Relaxed structures from a DFT study of In on Zn's site next to a vacancy of Se in ZnSe (F-43m)

They can include metastable forms, forms that only their symmetry keeps from distorting, and reference structures, such as a clean host or a free molecule. Many lattices were held, and may come from another functional. Learned potentials proposed many of the starting structures, and made any amorphous part.

A supercell with the defect (1 In, 107 Se and 107 Zn atoms, charge -1), relaxed in r2SCAN:
215
Lattice="0 16.9995 0 -16.9995 0 0 0 0 16.9995" pbc="T T T"
Zn -14.171 2.85 0.017
Zn -8.471 2.859 0.023
Zn -2.819 2.852 0.016
Zn -16.967 5.722 0.036
Zn -11.354 5.676 0.017
Zn -5.538 5.789 0.042
Zn -8.481 8.516 0.016
Zn -11.345 11.322 0.008
Zn -5.604 11.365 0.037
Zn -14.253 14.077 0.017
Zn -8.486 14.163 0.015
Zn -11.35 16.983 0.022
Zn -5.658 16.981 0.015
Zn -0.014 16.986 0.011
Zn -14.243 8.47 0.057
In -2.079 9.251 0.127
Zn -2.869 14.09 0.054
Se -4.06 7.273 1.348
Se -15.734 12.593 1.342
Se -15.595 1.419 1.417
Se -9.913 1.423 1.418
Se -4.242 1.418 1.417
Se -12.807 4.306 1.443
Se -7.025 4.309 1.396
Se -1.417 4.28 1.421
Se -9.917 7.093 1.416
Se -12.773 9.911 1.413
Se -7.053 9.918 1.422
Se -9.917 12.74 1.417
Se -12.797 15.537 1.4
Se -7.029 15.528 1.441
Se -1.423 15.557 1.415
Se -15.792 7.277 1.509
Se -4.057 12.544 1.51
Zn -11.359 2.858 2.817
Zn -5.657 2.853 2.822
Zn -0.015 2.852 2.826
Zn -8.487 5.675 2.82
Zn -2.847 5.746 2.816
Zn -14.301 5.794 2.793
Zn -11.348 8.506 2.827
Zn -5.585 8.492 2.817
Zn -14.234 11.302 2.818
Zn -8.487 11.317 2.828
Zn -5.542 14.035 2.79
Zn -0.026 14.088 2.816
Zn -11.352 14.15 2.822
Zn -14.183 16.988 2.821
Zn -8.48 16.978 2.811
Zn -2.826 16.99 2.829
Zn -0.566 8.992 2.98
Zn -2.317 10.744 2.98
Se -12.755 1.411 4.228
Se -7.079 1.418 4.227
Se -1.416 1.416 4.244
Se -15.591 4.267 4.239
Se -9.914 4.253 4.229
Se -4.241 4.273 4.227
Se -12.773 7.091 4.235
Se -7.06 7.09 4.225
Se -9.919 9.914 4.244
Se -12.783 12.733 4.22
Se -7.067 12.741 4.238
Se -15.598 15.548 4.217
Se -9.922 15.577 4.226
Se -4.242 15.559 4.235
Se -1.44 7.064 4.317
Se -15.61 9.918 4.278
Se -4.263 9.896 4.315
Se -1.413 12.716 4.276
Zn -11.329 0.001 5.645
Zn -14.17 2.841 5.639
Zn -8.502 2.828 5.646
Zn -2.833 2.848 5.645
Zn -11.345 5.671 5.637
Zn -8.481 8.497 5.644
Zn -11.351 11.329 5.644
Zn -8.492 14.165 5.636
Zn -5.665 16.987 5.636
Zn -0.001 16.976 5.642
Zn -5.67 5.664 5.653
Zn -0.003 5.66 5.681
Zn -14.183 8.503 5.661
Zn -2.881 8.453 5.715
Zn -5.668 11.335 5.68
Zn -16.965 11.366 5.706
Zn -2.828 14.147 5.659
Zn -14.171 14.162 5.651
Se -15.581 1.409 7.055
Se -9.918 1.416 7.07
Se -4.256 1.42 7.058
Se -12.746 4.245 7.066
Se -7.09 4.243 7.072
Se -1.422 4.237 7.095
Se -4.285 7.048 7.136
Se -15.578 7.078 7.096
Se -9.913 7.079 7.057
Se -12.749 9.916 7.082
Se -7.095 9.913 7.093
Se -1.419 9.913 7.089
Se -15.558 12.773 7.123
Se -9.924 12.753 7.057
Se -4.254 12.756 7.097
Se -12.746 15.585 7.066
Se -7.088 15.586 7.067
Se -1.416 15.582 7.081
Zn -14.164 0.005 8.483
Zn -8.5 0.001 8.489
Zn -2.836 0.01 8.479
Zn -16.997 2.817 8.487
Zn -11.332 2.834 8.494
Zn -5.67 2.827 8.492
Zn -2.838 5.645 8.522
Zn -14.159 5.66 8.495
Zn -8.505 5.666 8.488
Zn -11.322 8.497 8.482
Zn -5.688 8.497 8.52
Zn -0.006 8.503 8.496
Zn -14.149 11.332 8.513
Zn -8.517 11.335 8.486
Zn -2.83 11.327 8.498
Zn -11.329 14.17 8.488
Zn -5.674 14.175 8.497
Zn 0.001 14.181 8.513
Se -12.747 1.416 9.914
Se -7.089 1.417 9.916
Se -1.421 1.418 9.912
Se -15.572 4.228 9.905
Se -9.915 4.247 9.917
Se -4.26 4.228 9.933
Se -12.726 7.072 9.905
Se -7.104 7.073 9.932
Se -1.415 7.075 9.918
Se -15.576 9.915 9.916
Se -9.916 9.915 9.913
Se -4.258 9.918 9.919
Se -12.73 12.757 9.923
Se -7.106 12.761 9.904
Se -1.418 12.756 9.917
Se -15.574 15.602 9.922
Se -9.916 15.588 9.913
Se -4.261 15.607 9.904
Zn -16.996 0.022 11.335
Zn -11.329 0.002 11.336
Zn -5.672 0.008 11.345
Zn -14.158 2.828 11.344
Zn -8.499 2.833 11.34
Zn -16.995 5.645 11.317
Zn -11.324 5.662 11.347
Zn -5.674 5.657 11.343
Zn -14.145 8.494 11.313
Zn -8.515 8.499 11.347
Zn -2.829 8.502 11.331
Zn -11.312 11.341 11.338
Zn -5.69 11.341 11.315
Zn -0.001 11.33 11.331
Zn -14.151 14.178 11.33
Zn -8.503 14.175 11.342
Zn -2.841 14.188 11.309
Zn -2.836 2.82 11.351
Se -1.414 4.245 12.748
Se -15.546 7.049 12.704
Se -4.253 7.083 12.743
Se -12.727 9.909 12.732
Se -7.089 9.921 12.748
Se -1.415 9.916 12.746
Se -15.573 12.758 12.733
Se -4.281 12.784 12.703
Se -1.425 15.606 12.732
Se -15.578 1.424 12.768
Se -9.917 1.42 12.76
Se -4.255 1.414 12.776
Se -12.739 4.243 12.762
Se -7.089 4.247 12.77
Se -9.919 7.079 12.776
Se -9.91 12.757 12.77
Se -12.743 15.59 12.762
Se -7.088 15.591 12.761
Zn -16.97 8.441 14.111
Zn -14.14 11.337 14.132
Zn -2.885 11.36 14.111
Zn -16.994 14.192 14.132
Zn -14.164 0 14.187
Zn -8.501 0.007 14.183
Zn -11.327 2.836 14.192
Zn -5.665 2.845 14.198
Zn 0.002 2.847 14.187
Zn -14.158 5.658 14.18
Zn -8.49 5.673 14.201
Zn -2.838 5.67 14.163
Zn -11.346 8.495 14.191
Zn -5.664 8.5 14.169
Zn -8.488 11.336 14.189
Zn -11.336 14.169 14.191
Zn -5.669 14.166 14.18
Zn -2.837 16.988 14.194
Se -1.376 7.064 15.544
Se -15.536 9.877 15.499
Se -4.266 9.958 15.544
Se -1.456 12.798 15.498
Se -12.75 1.422 15.606
Se -7.077 1.415 15.606
Se -1.417 1.419 15.593
Se -15.582 4.265 15.605
Se -9.917 4.257 15.61
Se -4.239 4.269 15.6
Se -12.777 7.092 15.611
Se -7.062 7.093 15.603
Se -9.916 9.916 15.592
Se -12.76 12.742 15.589
Se -7.067 12.749 15.607
Se -15.589 15.574 15.589
Se -9.912 15.584 15.604
Se -4.243 15.557 15.609
Zn -0.163 11.171 16.785
